[r²SCAN] Ni3PdSi4 in I4mm: mass density = 6.759 g/cm³, average nearest-neighbor distance ⟨dNN⟩ = 2.320 Å, unit cell dimension a = 4.517 Å, lattice constant c = 9.510 Å, mean bond length at the Ni site for 10-fold coordination = 2.528 Å, mean bond length at the Pd site for 10-fold coordination = 2.554 Å
[r²SCAN] ordered Ta₂.₅Nb₀.₅Te₄ in No. 6: mass density = 9.123 g/cm³, average nearest-neighbor distance ⟨dNN⟩ = 2.809 Å, unit cell dimension a = 10.79 Å, cell parameter along the b axis = 3.641 Å, lattice constant c = 10.79 Å, angle β between the conventional lattice vectors a and c = 119.9 deg
[r²SCAN] Hg₂BeCdTe₄ in No. 121: mass density = 6.768 g/cm³, average nearest-neighbor distance ⟨dNN⟩ = 2.610 Å, unit cell dimension a = 6.354 Å, lattice constant c = 12.55 Å, mean bond length at the Hg site for 4-fold coordination = 2.835 Å, mean bond length at the Be site for 4-fold coordination = 2.471 Å
[r²SCAN] Cu₂RhIr₃Sc₆ in No. 8: mass density = 8.871 g/cm³, average nearest-neighbor distance ⟨dNN⟩ = 2.783 Å, unit cell dimension a = 9.197 Å, cell parameter along the b axis = 6.346 Å, lattice constant c = 7.280 Å, angle β between the conventional lattice vectors a and c = 108.5 deg
[r²SCAN] AlPd₇Ag in No. 44: mass density = 10.81 g/cm³, average nearest-neighbor distance ⟨dNN⟩ = 2.712 Å, unit cell dimension a = 3.871 Å, cell parameter along the b axis = 8.343 Å, lattice constant c = 8.372 Å, mean bond length at the Pd site for 12-fold coordination = 2.771 Å
[GGA-PBEsol] ordered MnSi₀.₂₅Ge₀.₇₅ in No. 146: mass density = 7.965 g/cm³, average nearest-neighbor distance ⟨dNN⟩ = 2.327 Å, mean bond length at the Si site for 13-fold coordination = 2.632 Å, mean bond length at the Ge site for 13-fold coordination = 2.644 Å
[HSE] In2Al2PSb2As in Cmm2: mass density = 4.715 g/cm³, average nearest-neighbor distance ⟨dNN⟩ = 2.541 Å, unit cell dimension a = 8.505 Å, cell parameter along the b axis = 8.619 Å, lattice constant c = 6.082 Å, mean bond length at the As site for 4-fold coordination = 2.585 Å
[r²SCAN] ordered In₃Se₀.₇₅S₀.₂₅ in No. 166: mass density = 6.480 g/cm³, average nearest-neighbor distance ⟨dNN⟩ = 2.935 Å, unit cell dimension a = 7.918 Å, lattice constant c = 23.31 Å, mean bond length at the Se site for 6-fold coordination = 2.912 Å, mean bond length at the S site for 6-fold coordination = 2.855 Å